DFT-HSE06 run on CoO6Y3 (space group R-3, No. 148) finished: calculated E_gap = 4.51 eV
DFT-r2SCAN run on N4Sc2Zr3 (space group Immm, No. 71) finished: elastic shear modulus = 135 GPa, modulus of elasticity in tension = 332 GPa
DFT-r2SCAN run on beta-MoB (space group Cmcm), (010) surface finished: work function φ = 4.60 eV
G0W0 with spin-orbit coupling run on AgTaWO6 (space group Ima2) finished: calculated E_gap = 4.08 eV
r2SCAN+rVV10 run on AuCdCsS2 (space group Cmme, No. 67), neutral cadmium vacancy (V_Cd) finished: ΔM_tot per vacancy = 0.00 μ_B
DFT-HSE06 run on γ-Ca3O8P2 finished: calculated lowest direct bandgap = 7.55 eV
DFT-PBEsol run on AsSc6Se5 (space group C2/m, No. 12) finished: elastic shear modulus = 46 GPa, modulus of elasticity in tension = 119 GPa
DFT-r2SCAN run on Ga2NiSc (space group Cmcm, No. 63), (021) face, spin polarization neglected finished: surface formation energy = 1.62 J m⁻²